Q: What does EAM (force field) give for Mo$_{3}$Ag in P2/m, No. 10?
A: The volume is 16.4 Å³ per atom.